We ran WC on tetragonal SrSe<sub>2</sub> (space group I4/mmm) and found that its cell volume per atom is 28.4 Å³/atom.

We ran rigid-ion Morse (force field) on rhombohedral ordered Sr<sub>0.5</sub>Ca<sub>0.5</sub>O (space group R-3m) (uniaxial strain ∥ [0001]: +2.4%) and found that its energy difference ΔE with respect to the unstrained lattice is 2.718 meV per atom and its σ (uniaxial, tension positive) is 2.492 GPa.

We ran PBE on rhombohedral InGa<sub>5</sub>N<sub>6</sub> (space group R3) (ε<sub>biax</sub> = +0.8% in the (11-20) plane) and found that its cell volume per atom is 12.6 Å³/atom.

When InGaAsSb (space group Cm) (+3% biaxial strain in the (010) plane, other dimensions held) is calculated with PBE, the mean nearest-neighbour distance is 2.666 angstrom, the d<sub>min</sub>(Sb–first shell) is 2.707 angstrom and the longest Sb bond length in the first coordination shell is 2.940 angstrom.